Calculated properties

DFT (r2SCAN) gives MoNiB [P2<sub>1</sub>/m, #11] a mean Bader basin volume (Mo) of 12.3 Å³, a mean Bader basin volume (Ni) of 9.8 Å³ and a mean Bader basin volume (B) of 8.6 Å³.
r²SCAN+U gives Pu<sub>7</sub>GeCl<sub>12</sub> [R-3, #148] an energy of formation of -2.09 eV per atom.